amorphous InGaO_x (In/Ga = 1/5), Ga atom (bonded to 4 O; 3.30 Å from the defect) at an O vacancy (charge 0; the missing O was bonded to 1 In and 2 Ga; nearest metals Ga at 1.3 Å, Ga at 1.8 Å, In at 2.4 Å, Ga at 3.3 Å and Ga at 3.6 Å) by DFT-r2SCAN (remark: such values missed their lab check; a learned potential made the glass) → quadrupole coupling C_Q of ⁷¹Ga -19.6 MHz, field-gradient asymmetry η 0.34
amorphous GaZnO_x (Ga/Zn = 5/1), Ga atom (bonded to 4 O at 1.83 to 1.86 Å) (the higher in coupling of 2 such), defect-free, quenched sample 6 by DFT-r2SCAN (remark: such values missed their lab check; a learned potential made the glass) → quadrupole coupling C_Q of ⁷¹Ga 11.4 MHz, field-gradient asymmetry η 0.09
amorphous InGaO_x (In/Ga = 2/1), Ga atom (bonded to 4 O; 3.08 Å from the defect) at interstitial H (charge +1; as a hydroxyl; nearest metals In at 2.4 Å, In at 2.4 Å, In at 3.0 Å, Ga at 3.1 Å and Ga at 3.1 Å) by LAK on r2SCAN geometries (remark: such values missed their lab check; a learned potential made the glass) → quadrupole coupling C_Q of ⁷¹Ga 7.3 MHz
amorphous GaZnO_x (Ga/Zn = 1/1), Ga atom (bonded to 4 O at 1.84 to 1.94 Å), defect-free, quenched sample 7 by HSE06 on r2SCAN geometries (remark: such values missed their lab check; a learned potential made the glass) → quadrupole coupling C_Q of ⁷¹Ga 25.5 MHz
a-In–Ga–Zn–O with cation ratio In:Ga:Zn = 1:1:2, Ga atom (bonded to 4 O; 3.82 Å from the defect) at an O vacancy holding one H (charge -1; as H on metal; the missing O was bonded to 2 In and 2 Zn; nearest metals Zn at 1.7 Å, Zn at 2.0 Å, In at 2.1 Å, In at 2.1 Å and In at 3.1 Å) by LAK on r2SCAN geometries (remark: such values missed their lab check; a learned potential made the glass; it may ionize in a larger cell; metals trap two of the electrons, and in HSE06 such forms are almost never as stable as charge +1) → quadrupole coupling C_Q of ⁷¹Ga 15.2 MHz
amorphous InGaO_x (In/Ga = 1/2), Ga atom (bonded to 4 O at 1.82 to 1.87 Å), defect-free, quenched sample 4 by HSE06 on r2SCAN geometries (remark: such values missed their lab check; a learned potential made the glass) → quadrupole coupling C_Q of ⁷¹Ga -19.9 MHz
a-In–Ga–Zn–O with cation ratio In:Ga:Zn = 3:2:1, Ga atom (bonded to 4 O; 3.77 Å from the defect) at an O vacancy (charge +2; the missing O was bonded to 1 In, 1 Ga and 1 Zn; nearest metals Ga at 2.1 Å, Zn at 2.1 Å, In at 2.2 Å, Ga at 3.1 Å and Ga at 3.3 Å) by HSE06 on r2SCAN geometries (remark: such values missed their lab check; a learned potential made the glass) → quadrupole coupling C_Q of ⁷¹Ga -18.6 MHz
a-In–Ga–Zn–O with cation ratio In:Ga:Zn = 3:1:1, Ga atom (bonded to 4 O; 3.60 Å from the defect) at an O vacancy holding one H (charge +1; as H on metal; the missing O was bonded to 2 In and 2 Zn; nearest metals Zn at 1.7 Å, Zn at 1.8 Å, In at 2.5 Å, In at 2.7 Å and Zn at 3.6 Å) by LAK on r2SCAN geometries (remark: such values missed their lab check; a learned potential made the glass) → quadrupole coupling C_Q of ⁷¹Ga 11.0 MHz
a-In–Ga–Zn–O with cation ratio In:Ga:Zn = 1:2:1, Ga atom (bonded to 4 O; 2.58 Å from the defect) at interstitial H (charge -1; as a hydroxyl; nearest metals Zn at 2.5 Å, Zn at 2.5 Å, Ga at 2.6 Å, Ga at 2.6 Å and Ga at 2.9 Å) by DFT-r2SCAN (remark: such values missed their lab check; a learned potential made the glass; metals trap two of the electrons, and in HSE06 such forms are almost never as stable as charge +1; includes a lasting rearrangement of the glass) → quadrupole coupling C_Q of ⁷¹Ga 29.3 MHz, field-gradient asymmetry η 0.89
a-In–Ga–Zn–O with cation ratio In:Ga:Zn = 1:3:2, Ga atom (bonded to 5 O; 2.30 Å from the defect) at interstitial H (charge +1; as a hydroxyl; nearest metals Zn at 2.3 Å, Ga at 2.3 Å, Zn at 2.8 Å, Ga at 2.9 Å and Ga at 3.0 Å) by LAK on r2SCAN geometries (remark: such values missed their lab check; a learned potential made the glass; includes a lasting rearrangement of the glass) → quadrupole coupling C_Q of ⁷¹Ga -23.5 MHz
am-Ga2O3, Ga atom (with a share of the trapped electrons; neighbours O at 1.91, 2.01, 2.01, 2.09 and 2.13 Å; nearest metal Ga at 2.73 Å; 1.72 Å from the defect) at an O vacancy (charge 0; the missing O was bonded to 4 Ga; nearest metals Ga at 1.2 Å, Ga at 1.7 Å, Ga at 2.2 Å, Ga at 2.5 Å and Ga at 3.5 Å) by LAK on r2SCAN geometries (remark: such values missed their lab check; a learned potential made the glass) → quadrupole coupling C_Q of ⁷¹Ga -5.1 MHz, field-gradient asymmetry η 0.54
am-InGaZnO4, Ga atom (bonded to 5 O; 2.67 Å from the defect) at interstitial H (charge -1; as a hydroxyl; nearest metals Ga at 2.6 Å, Ga at 2.7 Å, In at 2.9 Å, Ga at 3.0 Å and Ga at 3.4 Å) by LAK on r2SCAN geometries (remark: such values missed their lab check; a learned potential made the glass; metals trap two of the electrons, and in HSE06 such forms are almost never as stable as charge +1; includes a lasting rearrangement of the glass; the sign means little, as η is near 1) → quadrupole coupling C_Q of ⁷¹Ga -22.5 MHz
amorphous Ga-Zn oxide (Ga:Zn = 1:5), Ga atom (bonded to 4 O at 1.82 to 1.87 Å), defect-free, quenched sample 7 by DFT-r2SCAN (remark: such values missed their lab check; a learned potential made the glass; the sign means little, as η is near 1) → quadrupole coupling C_Q of ⁷¹Ga 7.8 MHz, field-gradient asymmetry η 0.97
amorphous In-Ga-Zn oxide (In:Ga:Zn = 1:4:1), Ga atom (bonded to 4 O; 3.74 Å from the defect) at an O vacancy holding one H (charge +1; as H on metal; the missing O was bonded to 2 Ga and 1 Zn; nearest metals Ga at 1.9 Å, Ga at 1.9 Å, Zn at 2.3 Å, Zn at 3.6 Å and Zn at 3.7 Å) by DFT-r2SCAN (remark: such values missed their lab check; a learned potential made the glass) → quadrupole coupling C_Q of ⁷¹Ga 22.0 MHz, field-gradient asymmetry η 0.08
a-In–Ga–Zn–O with cation ratio In:Ga:Zn = 1:3:6, Ga atom (bonded to 4 O at 1.84 to 1.89 Å), defect-free, quenched sample 7 by HSE06 on r2SCAN geometries (remark: such values missed their lab check; a learned potential made the glass) → quadrupole coupling C_Q of ⁷¹Ga 17.4 MHz
a-In–Ga–Zn–O with cation ratio In:Ga:Zn = 4:1:1, Ga atom (bonded to 4 O at 1.85 to 1.93 Å), defect-free, quenched sample 6 by DFT-r2SCAN (remark: such values missed their lab check; a learned potential made the glass; the sign means little, as η is near 1) → quadrupole coupling C_Q of ⁷¹Ga -16.1 MHz, field-gradient asymmetry η 0.99
a-In–Ga–Zn–O with cation ratio In:Ga:Zn = 2:3:1, Ga atom (bonded to 4 O; 2.91 Å from the defect) at an O vacancy holding one H (charge -1; as H on metal; the missing O was bonded to 1 In and 2 Ga; nearest metals Ga at 1.7 Å, In at 1.8 Å, Ga at 2.1 Å, Ga at 3.0 Å and Ga at 3.5 Å) by LAK on r2SCAN geometries (remark: such values missed their lab check; a learned potential made the glass; the structure isn't a minimum in HSE06; metals trap two of the electrons, and in HSE06 such forms are almost never as stable as charge +1; includes a lasting rearrangement of the glass) → quadrupole coupling C_Q of ⁷¹Ga 19.5 MHz
amorphous GaZnO_x (Ga/Zn = 2/1), Ga atom (with a share of the trapped electrons; neighbours O at 1.88, 1.89 and 2.01 Å; nearest metal Zn at 2.39 Å; 3.34 Å from the defect) at interstitial H (charge -1; as a hydroxyl; nearest metals Ga at 2.5 Å, Zn at 2.6 Å, Ga at 2.7 Å, Zn at 2.7 Å and Zn at 2.9 Å) by LAK on r2SCAN geometries (remark: such values missed their lab check; a learned potential made the glass; metals trap two of the electrons; includes a lasting rearrangement of the glass) → quadrupole coupling C_Q of ⁷¹Ga -31.8 MHz, field-gradient asymmetry η 0.50
amorphous InGaO_x (In/Ga = 1/1), Ga atom (neighbours O at 1.85, 1.86, 1.94 and 2.05 Å; H at 1.80 Å; nearest metal Ga at 2.91 Å; 1.6 Å from the defect) at an O vacancy holding one H (charge +1; as H on metal; the missing O was bonded to 1 In and 2 Ga; nearest metals Ga at 1.6 Å, In at 2.1 Å, Ga at 2.1 Å, In at 3.5 Å and Ga at 3.7 Å) by HSE06 on r2SCAN geometries (remark: such values missed their lab check; a learned potential made the glass) → quadrupole coupling C_Q of ⁷¹Ga -15.1 MHz, field-gradient asymmetry η 0.72
a-In–Ga–Zn–O with cation ratio In:Ga:Zn = 1:1:4, Ga atom (bonded to 4 O; 2.56 Å from the defect) at interstitial H (charge +1; as a hydroxyl; nearest metals Zn at 2.3 Å, Ga at 2.6 Å, Ga at 2.7 Å, In at 2.9 Å and Zn at 2.9 Å) by DFT-r2SCAN (remark: such values missed their lab check; a learned potential made the glass) → quadrupole coupling C_Q of ⁷¹Ga -8.1 MHz, field-gradient asymmetry η 0.66